Simulation summary

When the coherent interface of Ir(111) with Ru(0001) (matched at 1:1 surface cells, rotated by 0°, Ru strained by 0.5% and 0.5%) is calculated with r2SCAN+rVV10 (remark: not checked against measurements; an idealized interface), the cleavage work within the iridium, leaving the interfacial iridium layer attached is 5.67 J m⁻².